Computed values

We ran GGA-PBEsol on Os8AlGa (P4/n, No. 85) (2 + 2 superlattice) and found that its density of states N(E) averaged over approximately E_F ± 0.4 eV is 0.948 states/eV per atom.

We ran rVV10 on HfVS4 (P-3m1) and found that its density of states N(E) averaged over approximately E_F ± 0.4 eV is 0.428 states/eV per atom, its spin polarization near the Fermi level is 79.38 % and its largest single-site spin moment (m_max) is 1.044 μB.

When Zr2Co2Ni (Immm, No. 71) is calculated with GGA-PBEsol, the density of states N(E) averaged over approximately E_F ± 0.4 eV is 1.150 states/eV per atom.

When TiIrRh (P2/c) (2 + 2 superlattice) is calculated with HSE, the density of states N(E) averaged over approximately E_F ± 0.4 eV is 0.450 states/eV per atom.

When LaCuAuGaGe (P-4m2) (2 + 2 superlattice) is calculated with HSE, the density of states N(E) averaged over approximately E_F ± 0.4 eV is 0.318 states/eV per atom.

When Ta3Ti3Ge2 (R-3, No. 148) (2 + 2 superlattice) is calculated with SCAN+rVV10, the density of states N(E) averaged over approximately E_F ± 0.4 eV is 1.130 states/eV per atom.

We ran r2SCAN-L on Cr8InGa (P4/m) (1 + 1 superlattice) (remark: not the ground state; doubtful) and found that its density of states N(E) averaged over approximately E_F ± 0.4 eV is 0.750 states/eV per atom.

When PdAu (Pm-3m) (1 + 1 superlattice) is calculated with r2SCAN-L (remark: doubtful: the average over energy may be far from the value at the Fermi level itself, and can even change the other way), the density of states N(E) averaged over approximately E_F ± 0.4 eV is 0.872 states/eV per atom.